{"compound": "Hf2ZrTiN4", "space_group": "R-3m", "method": "PET-MAD-S 1.6 (machine-learned potential)", "lowest optical phonon at the zone centre (negative if imaginary) [cm⁻¹]": 88.37}
{"compound": "tetragonal Ta8Pd", "space_group": "I4/mmm", "method": "HISS", "theoretical band gap [eV]": 0.00}
{"compound": "zinc-blende AlSb", "system": "platinum-on-aluminum substitution (Pt_{Al}), site fraction 1/27", "method": "r2SCAN", "lattice constant a [Å]": 6.171, "mean distance from the doped site to its 4 nearest neighbours [Å]": 2.609, "change in volume per atom [%]": -0.307}
{"compound": "monoclinic Al3In9P2Sb10", "space_group": "Cm", "method": "MACE-MPA-0+D3(BJ) (machine-learned potential)", "shear modulus (Hill average) [GPa]": 19.34, "Young's modulus (Hill average) [GPa]": 51.53, "highest zone-centre vibration of the computed cell [cm⁻¹]": 407.7, "energy of mixing from In6PSb5 and Al6PSb5 in the Pmm2 structure [meV/atom]": -4.256, "Poisson's ratio (Hill average)": 0.332, "Vickers hardness (empirical estimate) [GPa]": 2.920}
{"compound": "TiNb4", "space_group": "C2/m", "system": "(110) surface, 13.0 Å film", "method": "r²SCAN+D3(BJ)-ATM", "work function [eV]": 4.01}
{"compound": "orthorhombic LaCrCl3F3", "space_group": "Fmm2", "method": "PBEsol", "remark": "doubtful: the cell and its end members may not have kept one structure", "energy of mixing from LaCrF6 and LaCrCl6 in the Fm-3m structure [meV/atom]": 5.908}
{"compound": "tetragonal CoGa5", "space_group": "I4/mcm", "system": "aluminum-on-gallium substitution (Al_{Ga}) (2-fold site), site fraction 1/20", "method": "BEEF-vdW", "substitution energy [eV]": -0.19}
{"compound": "orthorhombic Ca2CoC2N2", "space_group": "Ibam", "method": "r2SCAN", "density of states within about 0.4 eV of the Fermi level [states/eV per atom]": 0.278}
{"compound": "chalcopyrite AgInS2", "system": "zinc-on-indium substitution (Zn_{In}), site fraction 1/8", "method": "HSE06", "remark": "doubtful: it includes the strain energy of another functional's geometry", "substitution energy [eV]": 1.18}
{"compound": "monoclinic PbCd5S6", "space_group": "Pm", "system": "neutral sulfur self-interstitial (S_{i}), 24-atom supercell, referenced to the pure elements", "method": "r2SCAN", "defect formation energy [eV]": 2.06}
{"compound": "AgCrO3F", "space_group": "C2/m", "method": "r²SCAN+D3(BJ)", "theoretical widest gap near the Fermi level [eV]": 1.609, "theoretical gap between filled and empty levels [eV]": 1.609}
{"compound": "monoclinic Zr3Ir2NiZnAl2", "space_group": "Cm", "system": "hafnium-on-zirconium substitution (Hf_{Zr}) (site 1 of 2), site fraction 1/9", "method": "LDA", "density of states within about 0.4 eV of the Fermi level [states/eV per atom]": 0.577}
{"compound": "trigonal Li3NdBi2 (11-20) surface", "space_group": "P-3m1", "system": "d_slab = 4.7 Å", "method": "PBEsol+SOC", "surface energy [J/m2]": 0.62}
{"compound": "Hf3TaSiC", "space_group": "Aem2", "method": "MS2", "density of states within about 0.4 eV of the Fermi level [states/eV per atom]": 0.417}
{"compound": "tetragonal NbPd12Sn3", "space_group": "P4/mmm", "system": "neutral antisite tin on the palladium sublattice (Sn_{Pd}) (site 2 of 5), 32-atom supercell, referenced to the pure elements", "method": "HSE06", "remark": "doubtful: it includes the strain energy of another functional's geometry", "defect formation energy [eV]": 2.23}
{"compound": "orthorhombic Ba2Au3CuAs4", "space_group": "C222", "system": "germanium-on-arsenic substitution (Ge_{As}) (site 3 of 3), site fraction 1/12", "method": "HSE06", "substitution energy [eV]": 0.58}
{"compound": "Ti3V", "space_group": "Cmcm", "method": "HSE06", "theoretical band gap [eV]": 0.00}
{"compound": "rhombohedral In4Al4PAs7", "space_group": "R3m", "system": "neutral indium monovacancy (V_{In}) (site 1 of 4), 48-atom supercell, referenced to the pure elements", "method": "SevenNet-l3i5 (machine-learned potential)", "defect formation energy [eV]": 1.77}
{"compound": "trigonal RbKSn2Bi2", "space_group": "P3m1", "system": "neutral bismuth monovacancy (V_{Bi}) (site 1 of 2), cell size N_atoms = 24", "method": "r²SCAN+rVV10", "remark": "doubtful", "net spin moment of the cell [μB]": 1.042}
{"compound": "orthorhombic CuGaO2", "space_group": "Pna21", "system": "sulfur-on-oxygen substitution (S_{O}) (site 2 of 2), site fraction 1/16", "method": "rev-vdW-DF2", "remark": "doubtful: it includes the strain energy of another functional's geometry", "substitution energy [eV]": 1.70}
{"compound": "tetragonal NbV4W5 (110) surface", "space_group": "P4/mmm", "system": "d_slab = 6.5 Å", "method": "vdW-DF2", "remark": "doubtful: it includes the strain energy of another functional's geometry", "surface energy [J/m2]": 2.38}
{"compound": "monoclinic ZrTiSb2", "space_group": "P21", "method": "r2SCAN", "energy of formation [eV/atom]": -0.65}
{"compound": "orthorhombic TiMo3 (010) surface", "space_group": "Immm", "system": "d_slab = 6.6 Å", "method": "r2SCAN", "surface energy [J/m2]": 2.93}
{"compound": "TiCrCo10", "space_group": "P1", "method": "PBEsol", "remark": "doubtful", "volume [Å³/atom]": 10.6}